Computed values

formula, symmetry, functional, remark, ΔH_mix relative to LiC (Immm) and NaC (Immm) [meV atom⁻¹]
NaLiC2, Imm2, optB88-vdW, doubtful: it includes the strain energy of another functional's geometry, 62.58